Calculated properties

BaIn₂GaSn (Imm2, orthorhombic)
functional: r2SCAN
N(EF) including spin-orbit coupling: 0.26 per eV per atom